Computed values

At the HSE06 level, the F(O)–Zn(Al) pair in alpha-alumina [R-3c, No. 167] (charge +1, spin 1/2, about C1 symmetry, nucleus: Al with 6 O at 1.85 to 1.95 Å, 1.95 Å from the atom with the most spin) (remark: the isotropic part lacks core polarization) shows a principal ²⁷Al hyperfine value (smallest in size) of -12.7 MHz, a principal ²⁷Al hyperfine value (middle in size) of -15.5 MHz and a principal ²⁷Al hyperfine value (largest in size) of -15.7 MHz. According to HSE06, the Al(Si)–Liᵢ pair in α-quartz silica [P3₂21, No. 154] (charge -1, spin 1/2, about C1 symmetry, nucleus: Al with 4 O at 1.70 to 1.76 Å and 1 Li at 2.56 Å, part of the defect, 5.06 Å from the atom with the most spin) (remark: this charge is never the stable one; the isotropic part lacks core polarization) has a principal ²⁷Al hyperfine value (smallest in size) of 0.02 MHz, a principal ²⁷Al hyperfine value (middle in size) of 0.05 MHz and a principal ²⁷Al hyperfine value (largest in size) of 0.54 MHz. At the HSE06 level, the Al(Ge)–Si(Ge) pair in argutite (germanium dioxide) (charge 0, spin 1/2, about Cs symmetry, nucleus: Al with 6 O at 1.84 to 2.01 Å, part of the defect, 2.01 Å from the atom with the most spin) (remark: the isotropic part lacks core polarization) shows a principal ²⁷Al hyperfine value (smallest in size) of -10.8 MHz, a principal ²⁷Al hyperfine value (middle in size) of -13.5 MHz and a principal ²⁷Al hyperfine value (largest in size) of -13.6 MHz. At the HSE06 level, the C(N)–Zn(Al) pair in aluminum nitride (AlN) (charge -1, spin 1/2, about C3v symmetry, nucleus: Al with 3 N at 1.89 to 1.92 Å and 1 C at 1.91 Å, 1.91 Å from the atom with the most spin, mean of 3 alike) (remark: the isotropic part lacks core polarization) shows a principal ²⁷Al hyperfine value (smallest in size) of -22.0 MHz, a principal ²⁷Al hyperfine value (middle in size) of -27.3 MHz and a principal ²⁷Al hyperfine value (largest in size) of -27.9 MHz. According to HSE06, the Al(B)–Si(B) pair in h-boron nitride [P6₃/mmc, No. 194] (at the measured lattice, charge 0, spin 1/2, about C1 symmetry, nucleus: Al with 4 N at 1.75 to 2.07 Å, part of the defect, 2.78 Å from the atom with the most spin) (remark: the isotropic part lacks core polarization) has a principal ²⁷Al hyperfine value (smallest in size) of -2.59 MHz, a principal ²⁷Al hyperfine value (middle in size) of -4.21 MHz and a principal ²⁷Al hyperfine value (largest in size) of -4.81 MHz.